wurtzite ZnO [P63mc], Hf on Zn's site, charge +2, no free-carrier scattering, 1e20 defects/cm³ by r²SCAN + T-matrix and Boltzmann transport (remark: this method missed its lab check on dopants that give free carriers; the defect's scattering is probably a little low; the change in the bonds probably reaches beyond the atoms calculated; the longest shear waves are probably too slow) => mean phonon-defect scattering rate from the force-constant change alone (0.5 THz) 1.0 ns⁻¹, mean phonon-defect scattering rate from the force-constant change alone (1 THz) 14 ns⁻¹